* bixbyite In2O3, magnesium–magnesium defect pair (Mg_In–Mg_In), in its lowest form at each charge: HSE06 (remark: the pair may not be bound; its two charges lie on unlike sites or axes; not checked against measurements) (0/-2) charge transition level above the VBM at -1.5% hydrostatic volume change 1.669 eV, (0/-2) charge transition level above the VBM at +1.5% hydrostatic volume change 1.650 eV, thermodynamic transition level 0/-2 above the valence band edge for -2% biaxial strain on (001), in the most stable defect orientation 1.720 eV, thermodynamic transition level 0/-2 above the valence band edge for +2% biaxial strain on (001), in the most stable defect orientation 1.657 eV, thermodynamic transition level (0/-2) relative to the valence band maximum, uniaxial stress along [110] giving -1% strain, energetically preferred orientation 1.683 eV, thermodynamic transition level (0/-2) relative to the valence band maximum, uniaxial stress along [110] giving +1% strain, energetically preferred orientation 1.661 eV